Calculated properties

Task: estimate the r²SCAN ΔSCF on r²SCAN+rVV10 geometries result for an O atom (bonded to C and Ir; one of 3 alike) of intact adsorbed Ir(acac)3 on adsorbate-free Ir (111) facet (coverage 0.63 per nm²) (remark: not checked against measurements; a charge-transfer final state, so the main line may lie higher).
Answer: core-level O 1s binding-energy shift (relative to O bonded to C and Ir in gaseous Ir(acac)3, after adding the adsorbate-free surface's work function) 0.53 eV and final-state (screening) part of the O 1s shift (relative to O bonded to C and Ir in gaseous Ir(acac)3, after adding the adsorbate-free surface's work function) -1.60 eV

Q: What does PBEsol on HSE06 geometries give for a Hf–Hf defect pair (Hf_{Ge}–Hf_{Ge}) in α-quartz germanium dioxide (charge +1, spin 1/2, about C1 symmetry, nucleus: Ge with 4 O at 1.73 to 1.74 Å, 3.36 Å from the atom with the most spin) (remark: a lower, rearranged state exists; the sign means little, as η is near 1)?
A: The germanium-73 quadrupole coupling constant (QCC) is -14.9 MHz.

Task: estimate the DFT (r2SCAN) result for O interstitial in amorphous Ga-Zn-O (Ga:Zn = 5:1) (charge -1, with O bonded to Ga at 1.82 Å, Ga at 1.87 Å, Zn at 1.97 Å) (remark: a learned potential made the glass).
Answer: Bader charge on that O atom -1.29 e

Task: estimate the BEEF-vdW on rev-vdW-DF2 geometries result for an ordered monolayer of the carboxylic acid C12H24O3 (R-COOH → RCOO* + H*, R = 11-hydroxyundecyl, H* on a surface anion) on uncoated rutile-phase TiO2(110) (2.61 molecules per nm², 1 per cell) (remark: not checked against measurements; sensitive to the slab's thickness).
Answer: ΔE_rxn per molecule (vs uncoated surface + gas, negative if favourable) -1.98 eV

Q: What does PBEsol on rescaled r²SCAN geometries give for a free-standing 1.11 nm thick (0001) film of MoP (space group P-6m2) (7 atomic layers, both faces Mo-terminated, with 5.5 Cl atoms/nm² adsorbed in an ordered layer on the top face, 300 K, current along [1-100]) (remark: not checked against measurements; the adsorbed atoms are so close that they probably repel and overlap)?
A: The Sharvin conductance per unit width is 9.74 G₀/nm, the G_ballistic/A is 0.683 ×10¹⁵ S/m², the ballistic conductance per unit area normalised by its bulk value is 1.10, the fraction of bulk conductivity at the same constant scattering time is 0.504 and the fraction of the adsorbate-free film's ballistic conductance along the same lattice direction is 0.981.

Q: What does DD-PBE0 + transition-state theory with r²SCAN prefactors give for H interstitial in amorphous In-Si-O (In:Si = 5:1) (155-atom sample no. 5) (remark: a learned potential made the glass; the activation energy is too high, to judge by measurements on In-Ga-Zn oxides)?
A: The common logarithm of the defect's diffusion coefficient in cm² s⁻¹, charge state +1, 100 °C is -17.1, the common logarithm of the defect's diffusion coefficient in cm² s⁻¹, charge state +1, 200 °C is -13.8, the common logarithm of the defect's diffusion coefficient in cm² s⁻¹, charge state +1, 300 °C is -11.6 and the common logarithm of the defect's diffusion coefficient in cm² s⁻¹, charge state +1, 400 °C is -10.1.

Q: What does RPBE on r²SCAN geometries give for Mn migration by the vacancy mechanism in Os (space group P63/mmc) (on Os's site, paired with a vacancy of Os) (remark: the same calculation in r2SCAN missed its lab check on differences between solutes)?
A: The activation energy of diffusion with equilibrium vacancies is 5.82 eV and the Q at fixed vacancy concentration is 2.75 eV.

Q: What does DFT (PBEsol) give for Ti migration by the interstitial mechanism in wurtzite BeO (space group P63mc) (path: the lowest for long-range travel within one plane, charge +2) (remark: the supercell may bias an open shell's anisotropy; not checked against measurements)?
A: The lowest principal value of the migration dipole tensor, P_saddle − ⟨P_ground⟩ with the ground state averaged over its orientations (positive when it dilates the lattice) is -6.6 eV, the intermediate principal component of the activation elastic dipole, saddle point minus orientation-averaged ground state (positive if it expands the crystal) is -0.4 eV and the largest principal value of the saddle-point elastic dipole tensor relative to the orientationally averaged ground-state dipole tensor (positive for lattice expansion) is 6.0 eV.